Calculated properties

At the PBEsol+U level, Ca3BeN2O [P4/mmm] shows a directional harmonic mean hole mass ⟨1/m_h*⟩⁻¹ of 0.697 m_e.

At the r2SCAN meta-GGA level, Cd5BeS3Te3 [Cm, #8] shows a directional harmonic mean hole mass ⟨1/m_h*⟩⁻¹ of 0.335 m_e.